Simulation summary

DFT-PBEsol predicts that monoclinic Ag2HgSnSe3Te (#8) has a softest optical mode frequency at q = 0 (negative if unstable) of 20.52 cm⁻¹. DFT-r2SCAN gives HfZr2NiSi4 (Pm) (on the lattice of HfTi2NiSi4) a mean nearest-neighbour distance of 2.435 Å and a Zr-site bond length averaged over the 9 nearest neighbours of 2.712 Å. DFT-PBEsol predicts that monoclinic Cu2Zn2F7 (#12) (remark: without LO-TO splitting) has a highest phonon wavenumber at q = 0 (without LO–TO splitting) of 599 cm⁻¹. DFT-r2SCAN gives triclinic Mg4Sn4Te3SSe4 (#1) a density of 5.126 g/cm^3, a mean nearest-neighbour distance of 2.738 Å, an a-axis length of 7.643 Å, a cell length b of 8.146 Å, a unit-cell edge length c of 8.154 Å and a Sn-site bond length averaged over the 6 nearest neighbours of 3.155 Å. DFT-r2SCAN predicts that rhombohedral Cd6Ni (#148) has a theoretical band-gap energy of 0.00 eV. DFT-PBEsol gives tetragonal TaTiRh2 (#123) a N(E) within ~0.2 eV of E_F of 1.091 states/eV per atom and an average Fermi velocity of 4.154 10⁵ m/s. DFT-r2SCAN gives ZrNb2MoSi4 (R-3m) a N(E) within ~0.2 eV of E_F of 0.648 states/eV per atom. HSE06+D3 predicts that C14H12N2S4 (P-1) (at 2 GPa) has an a-axis length of 4.189 Å, a cell length b of 8.689 Å, a unit-cell edge length c of 9.313 Å, a density of 1.719 g/cm^3 and a mean nearest-neighbour distance of 1.195 Å. PET-OMat-S (machine-learned potential) gives orthorhombic MoCo5 (#65) a ΔE_f of 0.05 eV atom⁻¹. PBEsol+DMFT gives LiZrNiIn (P4/nmm) a highest long-lived on-site d-electron moment in the paramagnetic (PM) phase of 0.068 Bohr magnetons, a largest unscreened (instantaneous) d-shell local moment of 1.055 Bohr magnetons and a quasiparticle mass renormalisation of 1.113. DFT (LDA) gives rhombohedral MgCdZn2O4 (#160) (+2% biaxial strain in the (11-20) plane) a hole eff. mass (directional harmonic avg.) of 0.486 m₀, a ΔE vs. the undeformed cell of 6.377 meV per atom and a ⟨σ_∥⟩ (tension positive) of 4.213 GPa. AM05 predicts that rhombohedral Ti5Pt4NiGe5 (#160) (at 3 GPa) has a theoretical band-gap energy of 0.82 eV. PET-OMAD-S (machine-learned potential) gives rhombohedral Hf3Si3N8 (#146) a volume per atom of 11.6 Å3/atom. PET-MAD-S 1.6 (machine-learned potential) predicts that monoclinic YSc2Al3N6 (#8) has a volume per atom of 10.6 Å3/atom. r2SCAN-L predicts that trigonal W2MoSiC4 (#156) (-3% biaxial strain in the (0001) plane, other dimensions held) has a N(E) within ~0.4 eV of E_F of 0.478 states/eV per atom. DFT-PBEsol predicts that orthorhombic AgAu2Pb (#36) (-2.25% biaxial strain in the (100) plane) has an a-axis length of 3.504 Å, a cell length b of 10.66 Å, a unit-cell edge length c of 8.652 Å, a density of 14.58 g/cm^3, a mean nearest-neighbour distance of 2.811 Å and a smallest first-neighbour distance of silver of 2.783 Å. DFT-PBEsol predicts that tetragonal Li5HCl4 (#139) has a θ_D from elastic constants of 463.9 K. DFT-PBEsol gives Sc4SiGeO10 (I-4m2) (+3% shear strain between [110] and [001]) a theoretical min. direct gap of 2.737 eV. SevenNet-l3i5 (machine-learned potential) predicts that Nb12InAl3 (Pmmm) has a volume per atom of 18.0 Å3/atom. PBEsol+D3(BJ) predicts that triclinic C17H13F3O5S (#2) (at 2 GPa) has an average electron effective mass of 4.46 m₀. DFT (LDA) gives rhombohedral In5Ga3As5Sb3 (#160) (remark: doubtful: it includes the strain energy of another functional's geometry) a ΔE_f of -0.14 eV atom⁻¹. DFT-PBEsol gives monoclinic RuCo2Ni (#8) (+3% biaxial strain in the (010) plane) a N(E) within ~0.2 eV of E_F of 1.437 states/eV per atom, an average Fermi velocity of 2.467 10⁵ m/s, a spin polarization near the Fermi level of -16.42 %, a largest atomic spin magnetic moment of 1.530 Bohr magnetons and a ⟨σ_∥⟩ (tension positive) of 11.98 GPa. DFT-PBEsol predicts that tetragonal CoPt4Ge3 (#139) has a N(E) within ~0.4 eV of E_F of 0.662 states/eV per atom, a highest Γ-point phonon frequency of the simulation cell of 203.1 cm⁻¹ and a largest atomic spin magnetic moment of 1.498 Bohr magnetons. r2SCAN+D3(BJ) gives triclinic C10H6Cl2AuI4N2 (#2) (-2% biaxial strain in the (001) plane) a distance from hydrogen to the furthest atom in its first coordination sphere of 1.082 Å and a lattice strain Δd/d_0 of the (001) planes of 3.242 %. DFT-r2SCAN gives Mg3La4Ge (P4/mmm) (+1.5% biaxial strain in the (110) plane) a volume per atom of 30.8 Å3/atom. PET-MAD-S 1.6+D3(BJ) (machine-learned potential) predicts that triclinic C4H5Br3O3 (#2) (at 6 GPa) has a volume per atom of 10.7 Å3/atom. DFT-HSE06 predicts that anti-K2NiF4-type Ca4As2O has a theoretical min. direct gap of 2.206 eV. RPA@r2SCAN gives monoclinic CoSi2 (#12) a ΔE_f of -0.19 eV atom⁻¹. As measured, CoSi2 (Fm-3m) has a formation enthalpy of -103 kJ/mol. DFT-PBEsol predicts that monoclinic Au2C2N2SeS (#6) has a ΔE_f of 0.48 eV atom⁻¹. DFT-r2SCAN gives Mg2Y3Sn (P-3m1) a C33 of 120.0 GPa, a C44 of 26.85 GPa, a VRH Poisson's ratio of 0.259, an aggregate compressional wave velocity V_P of 4.572 km/s, an isotropic aggregate V_S of 2.608 km/s and a θ_D from elastic constants of 288.7 K. DFT-r2SCAN predicts that tetragonal HgInGa4Se8 (#111) (-1% biaxial strain in the (001) plane) has an a-axis length of 5.571 Å, a unit-cell edge length c of 12.13 Å, a density of 5.405 g/cm^3, a mean nearest-neighbour distance of 2.490 Å, a smallest first-neighbour distance of selenium of 2.449 Å and a distance from selenium to the furthest atom in its first coordination sphere of 2.744 Å. HISS+SOC gives orthorhombic V5Pb (#65) a theoretical band-gap energy of 0.00 eV.